Simulation summary

Q: What does DFT-HSE06 give for a substitutional Ru dopant in Ge (at the measured lattice, charge -1, spin 1/2, about C3v symmetry, nucleus: Ru with 4 Ge at 2.34 to 2.37 Å, part of the defect and with the most spin) (remark: transition-metal guests' couplings missed their lab check; sensitive to the k-mesh; rough, as it's sensitive to the k-mesh; the orbital term is left out, and may be large)?
A: The ¹⁰¹Ru isotropic hyperfine constant is 14.7 MHz and the axial component b of the ¹⁰¹Ru hyperfine tensor (A∥ = A_iso + 2b) is -24.7 MHz.

Task: estimate the DFT-HSE06 result for Ru at the Si position in 4H-SiC (4H polytype, charge -1, spin 1/2, on the hexagonal site of Si, about Cs symmetry, nucleus: Ru with 4 C at 2.00 to 2.07 Å, part of the defect and with the most spin) (remark: transition-metal guests' couplings missed their lab check; the orbital term is left out, and may be large).
Answer: ¹⁰¹Ru isotropic hyperfine constant 24.1 MHz and axial component b of the ¹⁰¹Ru hyperfine tensor (A∥ = A_iso + 2b) -29.6 MHz